tetragonal Al5Ir4Pt (P4/mmm), point defect Si(Al) (next to 8 Ir), substitution level 1/20 by DFT-PBEsol -> substitutional energy 0.85 eV
triclinic LiC2HO2 (P-1), point defect As(O) (site 2 of 2), substitution level 1/16 by DFT-PBEsol (remark: doubtful: the cell isn't fully relaxed) -> substitutional energy 5.70 eV
Zn2SiO4 (I-42d), W substituting for Si, 1 in 4 by DFT-HSE06 (remark: doubtful: it includes the strain energy of another functional's geometry) -> substitutional energy 5.80 eV
A15 AuV3, point defect Cd(V), substitution level 1/24 by DFT-PBEsol -> substitutional energy 0.92 eV